| formula | case | theory | d_min(W–O_carboxyl) [angstrom] | longest bonded W–O(carboxy) distance [angstrom] | shortest bond length from W to oxo [Å] | longest bond length from W to oxo [Å] | d(W–OH) [angstrom] | W–O distance to the aqua ligand [angstrom] |
|---|---|---|---|---|---|---|---|---|
| aqueous [WO2(C3H2O4)(OH)(H2O)]⁻ | distorted octahedral, singlet, ligand bound by 2 carboxyl O; ligand, in any protonation state: malonate | B3LYP-D4/C-PCM with no outer waters | 2.035 | 2.142 | 1.734 | 1.742 | 1.925 | 2.388 |